DFT results

## Hf₇Bi in I4/mmm, #139
DFT-r2SCAN results
electrons per atom (filled shells, Hf 5d): 3.1
band centre from the Fermi level (filled shells, Hf 5d): -1.62 eV
electrons per atom (filled shells, Bi 6s): 1.6
band centre from the Fermi level (filled shells, Bi 6s): -12.08 eV
electrons per atom (filled shells, Bi 6p): 3.6
band centre from the Fermi level (filled shells, Bi 6p): -3.97 eV

## Cs4Y3ScSe8 in R-3m
r2SCAN+rVV10 shifted to the HSE06 gap results
calculated onset above band gap: 0.70 eV
onset of direct absorption at 10 per μm: 3.35 eV
direct absorption at 589 nm: 0.00 per μm
efficiency of an ideal solar cell 0.5 μm thick by direct absorption: 3.8 %

## ordered Mg₀.₅Zn₀.₅O in P3m1, #156
DFT-r2SCAN results
shear modulus: 40.8 GPa
Young's modulus: 111 GPa
Poisson ratio: 0.36
density: 4.73 g/cm³
hydrostatic bulk modulus: 135 GPa
universal anisotropy index: 1.6

## Li₄Hg₃Bi in I4/mmm, #139
DFT-r2SCAN results
interband ε2 (0.5 eV): 26
interband ε2 (0.75 eV): 30
interband ε2 (1 eV): 28
interband ε2 (1.25 eV): 44
interband ε2 (1.5 eV): 68
interband ε2 (2 eV): 23

## Cs2CeAg2S4 in C2/m
DFT-HSE06 results
calculated band gap: 1.44 eV

## EuMnOTe₂ in C2/m, #12, recoil-free γ-ray resonance absorption by europium-151
DFT-r2SCAN results
isomer shift against EuF3 (Eu): -7.5 mm/s

## Y₄RhSeS₂ in P2/m, #10
DFT-r2SCAN results
remark: metallic, and in good metals electrons carry most of the heat
bulk over shear modulus: 1.91
longitudinal sound speed: 4.94 km/s
transverse sound speed: 2.74 km/s
mean sound speed: 3.05 km/s
Debye temperature: 321 K
minimum lattice thermal conductivity: 0.72 W/(m K)

## V₂Ni₉Sb in P4/mmm, #123
DFT-r2SCAN results
elastic constant (C11): 304 GPa
elastic constant (C12): 165 GPa
elastic constant (C13): 168 GPa
elastic constant (C33): 283 GPa
elastic constant (C44): 94.4 GPa
elastic constant (C66): 125 GPa

## C₁₁H₁₁ClO₃ in P2₁, #4
r2SCAN+rVV10 results
formation energy: -0.21 eV per atom

## K₆MnSe₄ in P6₃mc, #186
r2SCAN+rVV10 results
mean Bader basin volume (K): 22.9 Å³
mean Bader basin volume (Mn): 15.2 Å³
mean Bader basin volume (Se): 46.8 Å³

## Sc4HfN4 in I4/m
DFT-r2SCAN results
elastic constant (C11): 349 GPa
elastic constant (C12): 77.3 GPa
elastic constant (C13): 105 GPa
elastic constant (C33): 342 GPa
elastic constant (C44): 125 GPa
elastic constant (C66): 135 GPa

## CaIrSn in P6̄2m, #189
DFT-r2SCAN results
resistivity times mean free path along worst axis: 28.1 ×10⁻¹⁶ Ω m²